We ran DFT-HSE06 on interstitial Pt in ZrO2 (space group P42/nmc) (with the pure elements as reservoirs) (remark: a lower state may be missing; a hybrid suits this metal reservoir poorly; not checked against measurements) and found that its formation energy with Fermi level in mid gap is 5.03 eV, its most stable charge with Fermi level in mid gap is 2 e, its formation energy with Fermi level at valence band top (charge +4) is -5.89 eV, its formation energy with Fermi level at valence band top (charge +2) is -0.71 eV and its formation energy with Fermi level at valence band top (charge 0) is 6.35 eV.
When a substitutional K atom in diamond-cubic Ge (space group Fd-3m) (with the pure elements as reservoirs) is calculated with r²SCAN with HSE06 band edges (remark: an unsure finite-size correction; not converged with the cell's size; not checked against measurements), the formation energy with Fermi level in mid gap is 3.50 eV and the most stable charge with Fermi level in mid gap is -1 e.